Calculated properties

## barium manganese carbonate [R-3]
r2SCAN+U results
total magnetic moment per atom: 0.00 μ_B/atom

## HfCaGe2O7 [C2]
r2SCAN results
average volume per atom: 13.3 Å³ per atom

## ZnInPS [R3m]
r2SCAN with spin–orbit coupling results
undoped conductivity σ along lattice vector a divided by scattering time τ at 600 K: 2.9e-05 ×10¹⁸ per Ω m s
undoped conductivity σ along lattice vector a divided by scattering time τ at 900 K: 0.0029 ×10¹⁸ per Ω m s
undoped electrical conductivity over relaxation time along the c axis at 600 K: 2.3e-05 ×10¹⁸ per Ω m s
undoped electrical conductivity over relaxation time along the c axis at 900 K: 0.0023 ×10¹⁸ per Ω m s

## NdRbSe2 [R-3m]
r2SCAN and r2SCAN+rVV10 results
static dielectric constant κ: 12.1